Computed values

* CoSn in P63/mmc: r2SCAN PDOS(E<sub>F</sub>) of cobalt 3d orbitals per eV per atom of Co 0.60, PDOS(E<sub>F</sub>) of tin 5s orbitals per eV per atom of Sn 0.033, PDOS(E<sub>F</sub>) of tin 5p orbitals per eV per atom of Sn 0.32
* ScMgAgSn in Pmmm: r2SCAN PDOS(E<sub>F</sub>) of scandium 3d orbitals per eV per atom of Sc 0.86, PDOS(E<sub>F</sub>) of silver 4d orbitals per eV per atom of Ag 0.075, PDOS(E<sub>F</sub>) of tin 5s orbitals per eV per atom of Sn 0.010, PDOS(E<sub>F</sub>) of tin 5p orbitals per eV per atom of Sn 0.30
* NbRhTe<sub>2</sub> in P2<sub>1</sub>/c: r2SCAN+rVV10 PDOS(E<sub>F</sub>) of rhodium 4d orbitals per eV per atom of Rh 0.43, PDOS(E<sub>F</sub>) of niobium 4d orbitals per eV per atom of Nb 0.44, PDOS(E<sub>F</sub>) of tellurium 5s orbitals per eV per atom of Te 0.006, PDOS(E<sub>F</sub>) of tellurium 5p orbitals per eV per atom of Te 0.18
* Ru3Rh2Pt in C2/m: r2SCAN PDOS(E<sub>F</sub>) of ruthenium 4d orbitals per eV per atom of Ru 1.01, PDOS(E<sub>F</sub>) of rhodium 4d orbitals per eV per atom of Rh 1.12, PDOS(E<sub>F</sub>) of platinum 5d orbitals per eV per atom of Pt 0.68
* Mg<sub>5</sub>InGa<sub>2</sub> in Imm2: r2SCAN PDOS(E<sub>F</sub>) of indium 5s orbitals per eV per atom of In 0.087, PDOS(E<sub>F</sub>) of indium 5p orbitals per eV per atom of In 0.55, PDOS(E<sub>F</sub>) of gallium 4s orbitals per eV per atom of Ga 0.079, PDOS(E<sub>F</sub>) of gallium 4p orbitals per eV per atom of Ga 0.51
* Sr<sub>3</sub>CuZn<sub>2</sub> in Pnma: r2SCAN PDOS(E<sub>F</sub>) of strontium 4d orbitals per eV per atom of Sr 0.64, PDOS(E<sub>F</sub>) of copper 3d orbitals per eV per atom of Cu 0.050, PDOS(E<sub>F</sub>) of zinc 3d orbitals per eV per atom of Zn 0.004
* Pt<sub>4</sub>GeSi in P4/mmm: r2SCAN PDOS(E<sub>F</sub>) of platinum 5d orbitals per eV per atom of Pt 0.17, PDOS(E<sub>F</sub>) of germanium 4s orbitals per eV per atom of Ge 0.051, PDOS(E<sub>F</sub>) of germanium 4p orbitals per eV per atom of Ge 0.22, PDOS(E<sub>F</sub>) of silicon 3p orbitals per eV per atom of Si 0.21
* La<sub>3</sub>RhAg<sub>2</sub> in Cmmm: r2SCAN PDOS(E<sub>F</sub>) of lanthanum 5d orbitals per eV per atom of La 1.05, PDOS(E<sub>F</sub>) of lanthanum 4f orbitals per eV per atom of La 0.12, PDOS(E<sub>F</sub>) of rhodium 4d orbitals per eV per atom of Rh 0.37, PDOS(E<sub>F</sub>) of silver 4d orbitals per eV per atom of Ag 0.063
* ZrMnNi in Imma: r2SCAN PDOS(E<sub>F</sub>) of zirconium 4d orbitals per eV per atom of Zr 0.99, PDOS(E<sub>F</sub>) of manganese 3d orbitals per eV per atom of Mn 0.33, PDOS(E<sub>F</sub>) of nickel 3d orbitals per eV per atom of Ni 0.45
* SrZn2Sn2 in P4/nmm: r2SCAN PDOS(E<sub>F</sub>) of strontium 4d orbitals per eV per atom of Sr 0.14, PDOS(E<sub>F</sub>) of zinc 3d orbitals per eV per atom of Zn 0.007, PDOS(E<sub>F</sub>) of tin 5s orbitals per eV per atom of Sn 0.038, PDOS(E<sub>F</sub>) of tin 5p orbitals per eV per atom of Sn 0.31
* LaMgPt<sub>4</sub> in F-43m: r2SCAN PDOS(E<sub>F</sub>) of lanthanum 5d orbitals per eV per atom of La 0.24, PDOS(E<sub>F</sub>) of lanthanum 4f orbitals per eV per atom of La 0.073, PDOS(E<sub>F</sub>) of platinum 5d orbitals per eV per atom of Pt 0.36
* TiV<sub>2</sub>Pt<sub>9</sub> in P4/mmm: r2SCAN PDOS(E<sub>F</sub>) of titanium 3d orbitals per eV per atom of Ti 0.26, PDOS(E<sub>F</sub>) of vanadium 3d orbitals per eV per atom of V 1.24, PDOS(E<sub>F</sub>) of platinum 5d orbitals per eV per atom of Pt 0.56
* LaMgSnBi in Pmmm: r2SCAN+rVV10 PDOS(E<sub>F</sub>) of lanthanum 5d orbitals per eV per atom of La 0.66, PDOS(E<sub>F</sub>) of lanthanum 4f orbitals per eV per atom of La 0.17, PDOS(E<sub>F</sub>) of tin 5s orbitals per eV per atom of Sn 0.045, PDOS(E<sub>F</sub>) of tin 5p orbitals per eV per atom of Sn 0.57, PDOS(E<sub>F</sub>) of bismuth 6s orbitals per eV per atom of Bi 0.038, PDOS(E<sub>F</sub>) of bismuth 6p orbitals per eV per atom of Bi 0.37
* Zr<sub>6</sub>As<sub>2</sub>N in C2/m: r2SCAN PDOS(E<sub>F</sub>) of zirconium 4d orbitals per eV per atom of Zr 0.75, PDOS(E<sub>F</sub>) of arsenic 4s orbitals per eV per atom of As 0.011, PDOS(E<sub>F</sub>) of arsenic 4p orbitals per eV per atom of As 0.056, PDOS(E<sub>F</sub>) of nitrogen 2p orbitals per eV per atom of N 0.064
* RhZnIn<sub>2</sub> in P6<sub>3</sub>/mmc: r2SCAN PDOS(E<sub>F</sub>) of rhodium 4d orbitals per eV per atom of Rh 0.29, PDOS(E<sub>F</sub>) of zinc 3d orbitals per eV per atom of Zn 0.008, PDOS(E<sub>F</sub>) of indium 5s orbitals per eV per atom of In 0.031, PDOS(E<sub>F</sub>) of indium 5p orbitals per eV per atom of In 0.18
* TiNb<sub>6</sub>Mo<sub>2</sub> in C2/m: r2SCAN PDOS(E<sub>F</sub>) of titanium 3d orbitals per eV per atom of Ti 1.09, PDOS(E<sub>F</sub>) of niobium 4d orbitals per eV per atom of Nb 1.00, PDOS(E<sub>F</sub>) of molybdenum 4d orbitals per eV per atom of Mo 0.81